First-principles data

Formula	Space group	Method	Result
tetragonal AgAlS$_4$Zn$_2$	I$\bar{4}$2m	WC	hole effective mass m$_h$* harmonically averaged over directions 0.557 m_e
Ga2AlAs3	P63mc	HSE	computed E$_{gap}$ 1.6 eV
tetragonal CsI$_5$In$_4$	I4/m	r²SCAN	computed E$_{gap}$ 2.2 eV
monoclinic CdO$_2$S$_2$Sr$_2$Zn	Cm	HSE	computed direct band gap 3.287 eV; hole effective mass m$_h$* harmonically averaged over directions 0.566 m_e